[DFT (PBE)] ordered Hg0.5Zn0.5Se (#156): heat of formation = -0.4 eV/atom
[DFT (PBEsol)] ZrGeO4 (#119) (remark: doubtful): harmonic average of the effective mass of holes over crystal directions = 5.158 m_0
[DFT (r2SCAN)] cubic diamond (C), (110) in-plane biaxial strain of +2%: E_strained − E_unstrained = 16.92 meV atom⁻¹, mean biaxial stress (tension positive) = 23.36 GPa
[DFT (PBE)] Mg4CBr4 (I4/mmm), at 1.5 GPa (remark: doubtful): harmonic average of the effective mass of holes over crystal directions = 0.405 m_0
[EAM (force field)] FePt2Ni (#47): cell volume per atom = 13 Å3/atom
[DFT (PBE)] MnAl12Pb16 (Cm): lattice parameter a = 11.70 Å, cell length b = 14.66 Å, c-axis lattice parameter = 9.689 Å, conventional unit cell angle β = 114.1 °
[DFT (PBE)] fluorite-type SnO2: heat of formation = -1.4 eV/atom [experiment: SnO2 (rutile, P42/mnm): formation enthalpy = -138.8 kcal/mol]
[DFT (PBEsol)] Cd2SeTe (R3m), on the lattice of Hg2SeTe: G_VRH = 14.89 GPa, aggregate Young's modulus Y (VRH) = 39.93 GPa, elastic stiffness coefficient c11 = 65.76 GPa, elastic stiffness coefficient c12 = 31.37 GPa, elastic stiffness coefficient c13 = 28.08 GPa, elastic stiffness coefficient c33 = 70.12 GPa